| Compound | Symmetry | Method | Average volume per atom [Å³/atom] |
|---|---|---|---|
| orthorhombic ScYS$_3$ | Cmcm | r2SCAN+rVV10 | 20.5 |